- alpha-Al2O3, Zr_Al–Ca_Al complex, charge +2, spin 1, about C1 symmetry, nucleus: Ca with 6 O at 2.06 to 2.37 Å, part of the defect, 4.08 Å from the atom with the most spin: DD-PBE0 on HSE06 geometries ⁴³Ca nuclear quadrupole coupling constant 4.64 MHz, Voronoi spin population of the atom 0.029 electrons
- wurtzite GaN (P63mc), Ca_Ga–As_N complex, charge 0, spin 1/2, about C3v symmetry, nucleus: Ca with 4 N at 2.19 to 2.50 Å and 1 As at 2.63 Å, part of the defect, 2.63 Å from the atom with the most spin: PBEsol on HSE06 geometries ⁴³Ca nuclear quadrupole coupling constant -6.26 MHz, Voronoi spin population of the atom 0.082 electrons